Calculated properties

* chalcopyrite MgSiN₂(110) surface, 8.1 Å thick film: DFT-PBEsol IP 5.34 eV
* ZnSiN₂ (R3m), point defect V_{N}× (next to 1 Si), 28 atoms/cell: DFT-PBEsol (remark: doubtful) total magnetization of the cell 0.995 μB
* Co₂Cu₂Al (I4/mmm): DFT-PBE cell volume per atom 11.6 Å^3/atom
* Si₂CGe(010) surface (Cm), 6.8 Å thick film: DFT-PBEsol mean NN distance 1.971 Å, slab thickness between the outermost nuclei 6.334 Å, min. internuclear distance 1.793 Å
* HgSe (P3₂21), point defect Zn_{Hg}, substitution level 1/12: DFT-PBE length of lattice vector c 9.942 Å, mean dopant–neighbour distance over the 2 closest atoms 2.450 Å, change in average atomic volume -3.474 %
* CrMn₂Te₃ (P1̄), point defect In_{Cr}, substitution level 1/4: SevenNet-l3i5 (machine-learned potential) (remark: doubtful: it relaxed to a cell whose proportions differ from the given one's by over 8%) substitution energy E_sub 0.08 eV
* Hf3Sb (P63/mmc), (0001) surface, 7.7 Å film: DFT-PBE work function 4.03 eV
* ThTl₃(111) surface (Pm3̄m), 11.0 Å thick film: r2SCAN+SOC (remark: doubtful) DOS within ~0.2 eV of E_F 0.406 states/eV per atom
* TiVMnFe(110) surface (P4mm), 8.1 Å thick film: DFT-PBEsol (remark: doubtful) mean NN distance 2.375 Å, slab thickness between the outermost nuclei 6.338 Å, min. internuclear distance 2.304 Å
* Cd₃Zn₃S₅Se (P3m1), point defect Bi_{S} (site 3 of 5), substitution level 1/15: PBE+D3(BJ) (remark: doubtful: the moment doesn't fit the electron count, so bands are partly filled on this k-mesh) total magnetization of the cell 0.753 μB, maximum local spin moment 0.154 μB
* SnGeCr2Te6, sheet: DFT-PBEsol (remark: doubtful: the cell and its end members may not have kept one structure) enthalpy of mixing from the two-dimensional end members GeCrTe₃ and SnCrTe₃ of the same structure type 3.726 meV/atom
* t-Te, point defect Oᵢ×, vs. pure elements, 27 atoms/cell: PBE+D3(BJ) (remark: doubtful) defect formation enthalpy ΔH_f -0.66 eV